Simulation summary

r²SCAN+rVV10, Reuss's bound at 300 K predicts that K2HgSiSe4 (space group I-42m) has a Reuss-averaged bulk modulus B_R at 300 K (r2SCAN+vdW) of 24 GPa.

r²SCAN+rVV10, Reuss's bound at 300 K predicts that dipotassium telluride (space group Fm-3m) has a Reuss-averaged bulk modulus B_R at 300 K (r2SCAN+vdW) of 13.8 GPa.